First-principles data

PBEsol predicts that a neutral indium-on-zirconium antisite defect (site 2 of 5) in tetragonal ordered Zr3In0.75Ga0.25 (space group P4/mmm) (32-atom simulation cell, with respect to the elemental phases) has a formation energy of -0.21 eV.
BEEF-vdW gives monoclinic BeZnS2 (space group Cm) a calculated band gap of 3.14 eV.
PBEsol+DMFT gives orthorhombic TiCl2I (space group Cmcm) a largest lasting moment of a d shell in the paramagnet of 0.531 μB, a largest instantaneous moment of a d shell of 1.431 μB and a mass enhancement of the quasiparticles of 1.544.
r2SCAN gives trigonal ordered Hg0.25Zn0.75Se(11-20) (space group P3m1) (4.1-Å-thick slab) a surface energy of 0.24 J/m2.
PET-MAD-S 1.6+D3(BJ) (machine-learned potential) predicts that orthorhombic Ba2CdAsBi (space group Cmc21) has a shear modulus (Hill average) of 20.53 GPa, a Young's modulus (Hill average) of 51.35 GPa, a Poisson's ratio (Hill average) of 0.251, a longitudinal speed of sound in a polycrystal of 3.133 km/s, a transverse speed of sound in a polycrystal of 1.806 km/s and an elastic Debye temperature of 181.8 K.
optPBE-vdW gives orthorhombic Mg3Au2Zn2 (space group Cmmm) a density of states within about 0.2 eV of the Fermi level of 0.289 states/eV per atom.
TASK gives monoclinic RbKSb2S4(1 0 0) (space group C2) (19.0-Å-thick slab) a calculated band gap of 2.60 eV.
HSE06 predicts that orthorhombic La2YRhPd2Sn3 (space group Amm2) has a calculated band gap of 0.00 eV.
MS-B86bl predicts that orthorhombic ScPdAg (space group Cmcm) has a density of states within about 0.4 eV of the Fermi level of 0.454 states/eV per atom.
rVV10 predicts that selenium-site aluminum in beta-indium(II) selenide (space group P63/mmc) (1 out of 16) (remark: doubtful: the moment doesn't fit the electron count, so bands are partly filled on this k-mesh) has a net spin moment of the cell of 0.556 μB and a largest spin moment on one atom of 0.110 μB.
r2SCAN predicts that tetragonal CaIrGa6 (space group P4/mmm) has a density of states within about 0.4 eV of the Fermi level of 0.308 states/eV per atom.
r2SCAN+SOC predicts that nitrogen-site fluorine in orthorhombic Hf3Zr6N (space group Cmc21) (1 out of 4) has a density of states within about 0.4 eV of the Fermi level of 0.742 states/eV per atom.
PET-OMat-S (machine-learned potential) gives tetragonal Mn5FeCo4 (space group P4/mmm) a formation energy of -0.03 eV/atom.
r2SCAN predicts that tin-site indium (site 1 of 2) in triclinic Sn2Si5CGe6 (space group P1) (1 out of 6) has a lattice constant a of 5.557 Å, a lattice constant b of 6.718 Å, a lattice constant c of 8.768 Å, a mean distance from the doped site to its nearest neighbour of 2.293 Å and a change in volume per atom of 0.003 %.
MVS predicts that a (001) film of Ba2PdGa2 (about 11 Å thick (on the ordered crystal's own axes), with In for the outermost Ga) has a work function of 2.84 eV.
r2SCAN gives rhombohedral In5GaAlP7 (space group R3m) a lattice constant a of 4.086 Å and a lattice constant c of 70.25 Å.
rev-vdW-DF2 gives a 2D form of monoclinic ZrSnSSe3 (space group Pm) (1 layer thick) a hole mass (harmonic mean over directions) of 0.279 m_e.
r2SCAN+rVV10 gives Y4Pd2Ag (space group R-3m) a density of states within about 0.4 eV of the Fermi level of 0.749 states/eV per atom.
PBEsol predicts that tetragonal CoPdSi (space group P4/nmm) has a density of states within about 0.2 eV of the Fermi level of 0.744 states/eV per atom, a shear modulus (Hill average) of 73.22 GPa, a Young's modulus (Hill average) of 197.1 GPa, an elastic constant C11 of 270.5 GPa, an elastic constant C12 of 169.8 GPa and an elastic constant C13 of 179.2 GPa.
PBEsol gives tetragonal InSn(1 1 0) (space group I41/amd) (6.9-Å-thick slab) a work function of 4.07 eV.
r2SCAN-L gives orthorhombic GaBP2 (space group Cmmm) a formation energy of -0.22 eV/atom.
r2SCAN gives monoclinic Sr6N2OF3(0 1 0) (space group C2/m) (5.6-Å-thick slab) (remark: doubtful: the average over energy may be far from the value at the Fermi level itself, and can even change the other way) a density of states within about 0.2 eV of the Fermi level of 0.269 states/eV per atom.
r2SCAN gives tetragonal Cs2AuBr7(1 0 0) (space group I4/mmm) (11.9-Å-thick slab) an electron affinity of 5.27 eV.
HSE06 gives tetragonal Sr2TeH2 (space group I4/mmm) a mean electron effective mass of 0.37 m_e.
rVV10 predicts that niobium-site aluminum (site 3 of 3) in 4Ha-niobium(IV) selenide (1 out of 12) has a substitution energy of 2.09 eV.
r2SCAN gives the (11-20) surface of Ag4Al3 (space group R3m) (7.3 Å film) a calculated band gap of 0.00 eV.
LDA predicts that a 2D form of In2GaV3C3Ge3 has a calculated band gap of 0.00 eV.
r2SCAN predicts that orthorhombic TlCuZrSe3(1 1 0) (space group Cmcm) (3.7-Å-thick slab) has an ionization energy of 4.60 eV.
LDA gives orthorhombic Hf4Ti2Si3Ge (space group Amm2) (remark: doubtful: it includes the strain energy of another functional's geometry) a formation energy of -0.82 eV/atom.
r2SCAN+SOC gives tantalum-site vanadium in orthorhombic TaNb2Mo3 (space group Cmm2) (1 out of 4) a density of states within about 0.4 eV of the Fermi level of 0.724 states/eV per atom.
OFR2 predicts that neutral interstitial niobium in orthorhombic TaNb2MoS8 (space group Pmm2) (calculated in a cell of 24 atoms) has a density of states within about 0.4 eV of the Fermi level of 0.235 states/eV per atom.
SCAN+rVV10 gives the (1 0 0) surface plane of tetragonal AgZnPO4 (silver zinc phosphate) (space group I-4) (12.8-Å-thick slab) (remark: doubtful: it includes the strain energy of another functional's geometry) a surface energy of 0.74 J/m2.